First-principles data

According to r2SCAN, an O atom (bonded to 2 In and 3 Zn; to 2 In and 4 Zn without the defect; 2.41 Å from the defect) at an O vacancy (charge +2; the missing O was bonded to 2 In and 2 Zn; nearest metals Zn at 2.1 Å, In at 2.2 Å, In at 2.3 Å, Zn at 2.4 Å and Zn at 3.2 Å) in amorphous In-Ga-Zn-O (In:Ga:Zn = 5:1:6) (remark: such values missed their lab check; a learned potential made the glass) has a NQCC C_Q for ¹⁷O of -2.81 MHz and a quadrupolar asymmetry of 0.67.
At the r2SCAN level, an O atom (bonded to 1 In and 2 Ga at 1.83 to 2.07 Å) in amorphous oxide of In and Ga in the atomic ratio 1:2 (quenched structure 7, no defects) (remark: such values missed their lab check; a learned potential made the glass) shows a NQCC C_Q for ¹⁷O of 5.94 MHz and a quadrupolar asymmetry of 0.33.
At the r2SCAN level, an O atom (bonded to 2 In and 1 Ga; 3.99 Å from the defect) (the lower in coupling of 2 such) at an O vacancy holding one H (charge -1; as H on metal; the missing O was bonded to 4 In; nearest metals In at 2.0 Å, In at 2.2 Å, In at 2.4 Å, In at 2.6 Å and Ga at 3.4 Å) in amorphous oxide of In and Ga in the atomic ratio 2:1 (remark: such values missed their lab check; a learned potential made the glass; it may ionize in a larger cell; metals trap two of the electrons, and in HSE06 such forms are almost never as stable as charge +1; includes a lasting rearrangement of the glass) shows a NQCC C_Q for ¹⁷O of 5.33 MHz and a quadrupolar asymmetry of 0.63.
According to r2SCAN, an O atom (bonded to 3 Ga; 3.18 Å from the defect) at an O vacancy (charge +2; the missing O was bonded to 3 Ga; nearest metals Ga at 1.6 Å, Ga at 2.1 Å, Ga at 2.2 Å, Ga at 3.1 Å and Ga at 3.3 Å) in Ga2O3 (amorphous) (remark: such values missed their lab check; a learned potential made the glass; includes a lasting rearrangement of the glass) has a NQCC C_Q for ¹⁷O of 3.78 MHz and a quadrupolar asymmetry of 0.86.
At the r2SCAN level, an O atom (bonded to 3 In and 1 Ga; 3.80 Å from the defect) at interstitial H (charge -1; as H on metal; nearest metals Zn at 1.6 Å, In at 2.0 Å, In at 2.7 Å, Ga at 3.1 Å and In at 3.4 Å) in amorphous In-Ga-Zn-O (In:Ga:Zn = 3:1:1) (remark: such values missed their lab check; a learned potential made the glass; usually not the lowest form at this charge) shows a NQCC C_Q for ¹⁷O of 2.23 MHz and a quadrupolar asymmetry of 0.74.
According to r2SCAN, an O atom (bonded to 4 Zn; 3.21 Å from the defect) at interstitial H (charge +1; as a hydroxyl; nearest metals Zn at 2.4 Å, Zn at 2.5 Å, Zn at 2.5 Å, Zn at 2.6 Å and Zn at 2.6 Å) in amorphous In-Zn oxide (In:Zn = 1:5) (remark: such values missed their lab check; a learned potential made the glass; includes a lasting rearrangement of the glass; the sign means little, as η is near 1) has a NQCC C_Q for ¹⁷O of 2.44 MHz and a quadrupolar asymmetry of 0.96.
According to r2SCAN, an O atom (bonded to 4 In; 3.61 Å from the defect) at interstitial H (charge -1; as a hydroxyl; nearest metals Ga at 2.4 Å, Ga at 2.5 Å, Zn at 2.5 Å, In at 2.7 Å and In at 2.7 Å) in amorphous In-Ga-Zn-O (In:Ga:Zn = 3:2:1) (remark: such values missed their lab check; a learned potential made the glass; it may ionize in a larger cell; metals trap two of the electrons, and in HSE06 such forms are almost never as stable as charge +1) has a NQCC C_Q for ¹⁷O of 3.51 MHz and a quadrupolar asymmetry of 0.49.
According to r2SCAN, an O atom (bonded to 3 Ga at 1.83 to 2.10 Å) in amorphous In-Ga-Zn-O (In:Ga:Zn = 1:4:1) (quenched structure 4, no defects) (remark: such values missed their lab check; a learned potential made the glass) has a NQCC C_Q for ¹⁷O of 5.50 MHz and a quadrupolar asymmetry of 0.26.
At the HSE06 on r2SCAN geometries level, an O atom (bonded to 3 In and 1 Zn; 3.11 Å from the defect) at an O vacancy holding one H (charge -1; as H on metal; the missing O was bonded to 3 In; nearest metals In at 1.7 Å, In at 1.9 Å, In at 2.3 Å, Zn at 3.0 Å and In at 3.8 Å) in amorphous oxide of In and Zn in the atomic ratio 5:1 (remark: such values missed their lab check; a learned potential made the glass; it may ionize in a larger cell; metals trap two of the electrons, and in HSE06 such forms are almost never as stable as charge +1) shows a NQCC C_Q for ¹⁷O of -1.04 MHz.
At the r2SCAN level, an O atom (bonded to 1 In and 3 Zn; 3.19 Å from the defect) at interstitial H (charge -1; as a hydroxyl; nearest metals Zn at 2.4 Å, Zn at 2.5 Å, In at 2.9 Å, Zn at 3.0 Å and In at 3.1 Å) in amorphous oxide of In and Zn in the atomic ratio 1:2 (remark: such values missed their lab check; a learned potential made the glass; it may ionize in a larger cell; metals trap two of the electrons, and in HSE06 such forms are almost never as stable as charge +1; includes a lasting rearrangement of the glass) shows a NQCC C_Q for ¹⁷O of -2.64 MHz and a quadrupolar asymmetry of 0.56.
According to r2SCAN, an O atom (neighbours Ga at 1.82 Å (which has 4 O), Ga at 1.85 Å (3 O), Ga at 1.86 Å (5 O); 2.46 Å from the defect) at an O vacancy holding one H (charge -1; as H on metal; the missing O was bonded to 3 Ga; nearest metals Ga at 1.5 Å, Ga at 1.5 Å, Ga at 1.8 Å, Ga at 3.3 Å and Ga at 3.5 Å) in amorphous Ga-Zn oxide (Ga:Zn = 5:1) (remark: such values missed their lab check; a learned potential made the glass; metals trap two of the electrons; the sign means little, as η is near 1) has a NQCC C_Q for ¹⁷O of 4.64 MHz and a quadrupolar asymmetry of 0.93.
According to LAK on r2SCAN geometries, an O atom (bonded to 3 In and 1 Ga; 3.24 Å from the defect) at interstitial H (charge +1; as a hydroxyl; nearest metals Zn at 2.6 Å, Ga at 2.8 Å, In at 2.8 Å, In at 2.8 Å and Ga at 2.9 Å) in amorphous In-Ga-Zn-O (In:Ga:Zn = 2:1:3) (remark: such values missed their lab check; a learned potential made the glass; includes a lasting rearrangement of the glass) has a NQCC C_Q for ¹⁷O of 2.90 MHz.